Computed values

DFT-LDA predicts that InGa2TeSe2 [P3m1] (remark: doubtful: the gap is so narrow that the bands may be crossed or inverted) has a calculated bandgap energy of 0.13 eV.